According to PET-OMat-S (machine-learned potential), UIr2Si2 in #129 (remark: not the ground state) has a formation energy from the elements of -0.8 eV atom⁻¹.
According to SCAN, AuRhGeS4 in #74 (remark: doubtful: it includes the strain energy of another functional's geometry) has a formation energy from the elements of -0.5 eV atom⁻¹.
According to MACE-MPA-0+D3(BJ) (machine-learned potential), Ca3Mg2Li2P4 in #164 has a formation energy from the elements of -1.1 eV atom⁻¹.
At the r²SCAN level, CaNi2Pd2Ga6 in #38 shows a formation energy from the elements of -0.5 eV atom⁻¹.
According to rMS-RPBEl, Sn2ZrSe5Te in #156 (remark: doubtful: it includes the strain energy of another functional's geometry) has a formation energy from the elements of -0.6 eV atom⁻¹.
At the r2SCAN+D3(BJ) level, Sn2VS4Te2 in #8 shows a formation energy from the elements of -0.5 eV atom⁻¹.
According to GGA-PBEsol, LaAgPb in #186 has a formation energy from the elements of -0.5 eV atom⁻¹.
According to GGA-PBEsol, Pt16BiAs in #12 has a formation energy from the elements of 0.0 eV atom⁻¹.
At the GGA-PBEsol level, Ba2LiO2F in #166 shows a formation energy from the elements of -2.6 eV atom⁻¹.
According to GGA-PBEsol, La2SbO2 in #139 has a formation energy from the elements of -2.8 eV atom⁻¹.
At the HSE level, LaW2Si2C in #123 (remark: doubtful: it includes the strain energy of another functional's geometry) shows a formation energy from the elements of -0.4 eV atom⁻¹.
At the GGA-PBEsol level, Cr6NiPt in #200 shows a formation energy from the elements of 0.0 eV atom⁻¹.
At the r²SCAN level, Y4N2STeSe in P-1 (P-1 order with 60% unlike pairs) shows a formation energy from the elements of -2.1 eV atom⁻¹.
At the HSE level, Nb2RhCu3Al2 in #156 shows a formation energy from the elements of -0.3 eV atom⁻¹.
At the r²SCAN level, BaSrAg2Te2F2 in #99 shows a formation energy from the elements of -2.2 eV atom⁻¹.
According to PET-OMat-S (machine-learned potential), TiCuB in #164 has a formation energy from the elements of -0.5 eV atom⁻¹.